At the PBEsol level, randomly located titanium vacancy defects (V_Ti) in TiAl₃ (space group I4/mmm, tetragonal) (D022 structure, 3.1 per 100 lattice sites, or 12% of the Ti sites) shows a DOS at E_F of 0.43 states/(eV atom).
According to RPBE on rescaled r2SCAN geometries, a free-standing 2.24 nm thick (110) film of W (space group Im-3m) (10 atomic layers) has a DOS at E_F of 0.566 states/(eV atom).
According to PBEsol, random substitution of silicon by nickel in NiSi₂ (space group Fm3̄m, cubic) (5.8 per 100 lattice sites, or 9% of the Si sites) has a DOS at E_F of 0.28 states/(eV atom).
According to r2SCAN on PBEsol geometries, randomly located silicon vacancy defects (V_Si) in HfSi₂ (space group Cmcm, orthorhombic) (5.9 per 100 lattice sites, or 9% of the Si sites) has a DOS at E_F of 0.28 states/(eV atom).
According to PBEsol on rescaled r2SCAN geometries, a free-standing (001) slab, 0.64 nm thick, of RhSi (space group Pnma, orthorhombic) (8 atomic layers, both faces Si-terminated and cut 0.93 Å above the next Rh layer) has a DOS at E_F of 0.533 states/(eV atom).
According to PBEsol on rescaled r2SCAN geometries, a free-standing 0.65 nm thick (11-20) film of MoP (space group P-6m2) (4 atomic layers) has a DOS at E_F of 0.712 states/(eV atom).
At the PBEsol level, randomly located nitrogen vacancy defects (V_N) in ZrN (space group Fm3̄m, cubic) (2.9 per 100 lattice sites, or 6% of the N sites) shows a DOS at E_F of 0.34 states/(eV atom).
At the PBEsol on rescaled r2SCAN geometries level, a free-standing 0.46 nm thick (111) film of Mo3Al (space group Pm-3n) (7 atomic layers, both faces Al-terminated) shows a DOS at E_F of 0.996 states/(eV atom).